DFT results

compound; space group; system; theory; remark; defect formation energy [eV]
W2CrS4Se2; P3m1; neutral Cr interstitial, 36-atom cell, from the pure elements; PET-OMat-S (machine-learned potential); doubtful: it includes the strain energy of another functional's geometry; 1.99
MoW3Ge2Si6; Pm, No. 6; neutral silicon-site vacancy (next to 1 Mo, 5 Si and 4 W), 24-atom cell, from the pure elements; PET-OMAD-S (machine-learned potential); -; 2.44
Ga5Mg2; I4/mmm, No. 139; neutral magnesium-site vacancy, 28-atom cell, Mg-rich; optPBE-vdW; doubtful: it includes the strain energy of another functional's geometry; 0.63
Al5P4Sb; I-4, No. 82; neutral antimony-site vacancy, 40-atom cell, from the pure elements; hybrid DFT (HSE06); -; 4.01
Ge13C; I-4m2, No. 119; neutral germanium-site vacancy (site 5 of 7), 28-atom cell, C-rich; DFT (PBEsol); -; 2.36
Sn2Ge3; Cm, No. 8; neutral tin-site vacancy (site 4 of 4), 30-atom cell, Sn-rich; DFT (r2SCAN); -; 2.88
La2MnRh3Sb4; P-4m2; neutral Sb vacancy (site 3 of 3), 30-atom cell, from the pure elements; PET-OMat-S (machine-learned potential); -; 2.63
AlGaInSb3; Pm, No. 6; neutral indium-on-gallium antisite defect (site 1 of 2), 48-atom cell, from the pure elements; r2SCAN+rVV10; -; -0.04
In2Sc3YN6; P-3m1, No. 164; neutral nitrogen-site vacancy (next to 3 In and 3 Y), 36-atom cell, from the pure elements; DFT (PBEsol); -; 2.46
Zn8SeTe7; Cm; neutral Te vacancy (site 2 of 5), 32-atom cell, from the pure elements; r2SCAN+SOC; doubtful: it includes the strain energy of another functional's geometry; 3.29
In5CoHf; P4/mmm, No. 123; neutral hafnium-on-cobalt antisite defect, 28-atom cell, from the pure elements; DFT (PBEsol); -; 1.73
Ni3PtRu3Ge4; P3m1, No. 156; neutral nickel-site vacancy (site 3 of 3), 33-atom cell, from the pure elements; DFT (PBEsol); -; 0.46
Ca2Pd3Ag; P63/mmc; neutral Pd vacancy, 36-atom cell, from the pure elements; hybrid DFT (HSE06); doubtful: it includes the strain energy of another functional's geometry; 1.91
Al2Ga2AsSb3; Pmm2, No. 25; neutral antimony-on-arsenic antisite defect, 32-atom cell, from the pure elements; DFT (r2SCAN); -; 0.49
Fe5Gd; P6/mmm, No. 191; neutral iron-site vacancy (6-fold site), 36-atom cell, Fe-rich; hybrid DFT (HSE06); doubtful: it includes the strain energy of another functional's geometry; 0.76
AuSr2; I4/mcm, No. 140; neutral gold-site vacancy, 24-atom cell, Au-rich; DFT (r2SCAN); -; 1.83